| crystal | symmetry | method | remark | result |
|---|---|---|---|---|
| Li2SiSe3 | Cmc21 | DFT (r2SCAN) | - | E_form -1.01 eV per atom |
| Dy3Se4O12F | P63mc | DFT (r2SCAN) | - | energy separation between the two highest valence bands 0.09 eV |
| SnGaZn4 | F-43m | DFT (r2SCAN) | - | Zn 3d electron count per atom (filled states) 10; occupied Zn 3d band center relative to the Fermi level -8.01 eV; Ga 4s electron count per atom (filled states) 1.7; occupied Ga 4s band center relative to the Fermi level -5.36 eV; Ga 4p electron count per atom (filled states) 2.5; occupied Ga 4p band center relative to the Fermi level -3.94 eV |
| PdRb2FrF5 | P4/mbm | DFT (r2SCAN) | - | hull distance 0.0 meV/atom; density 5.32 g/cc; heat of formation with spin-orbit effects included -2.491 eV per atom |
| ZnCu3Zr8 | P4/mmm | DFT (r2SCAN) | - | volume per atom 19.6 Å³/atom |
| SrMgAg4Ga2 | R-3m | DFT (r2SCAN) | metallic, and in good metals electrons carry most of the heat | Pugh ratio (K/G) 3.12; longitudinal sound velocity 3.47 km/s; shear sound velocity 1.64 km/s; average sound velocity 1.85 km/s; Debye temperature T_D 201 K; minimum lattice thermal conductivity 0.50 W/m·K |
| Ag3CuSr4 | Pmm2 | DFT (r2SCAN) | - | unscreened Drude plasma frequency ħω_p 4.25 eV; smallest principal Drude plasma energy ħω_p 3.40 eV; lowest plasmon energy 4.71 eV; transparency bandwidth above the plasmon resonance 0.00 eV; plasmonic figure of merit −ε′/ε″ at 633 nm 0.84; percentage of solar radiation absorbed by an opaque slab 35 % |
| Np2AcF11 | Ibam | r2SCAN+U | - | hull distance 41 meV/atom; density 5.69 g/cc |
| Ho5Ni2Bi | I4/mcm | DFT (r2SCAN) | - | plasma energy 2.02 eV; root-mean-square Fermi velocity 2.19 ×10⁵ m/s; ρ_0 × λ 28.9 ×10⁻¹⁶ Ω m²; lowest free-carrier plasma energy 1.94 eV; maximum plasma frequency 2.18 eV; electrical resistivity times electron mean free path (ρ·λ) for transport along the best axis 26.9 ×10⁻¹⁶ Ω m² |
| NaAg3F4 | Pmmn | DFT (r2SCAN) | - | hole effective mass along [100] 0.89 m_e; effective mass of holes in the b direction 10 m_e; effective mass of holes in the c direction 30 m_e |
| N2H8CrF6 | P-3m1 | r2SCAN+U+rVV10 | - | avg. Bader charge (N) -1.13 e; avg. Bader charge (H) 0.51 e; avg. Bader charge (Cr) 2.33 e; avg. Bader charge (F) -0.69 e |
| Os2Sm3O10 | P-1 | DFT (r2SCAN) | - | Sm 5d electron count per atom (filled states) 1.1; occupied Sm 5d band center relative to the Fermi level -4.19 eV; Os 5d electron count per atom (filled states) 5.2; occupied Os 5d band center relative to the Fermi level -5.56 eV; O 2p electron count per atom (filled states) 4.8; occupied O 2p band center relative to the Fermi level -3.76 eV |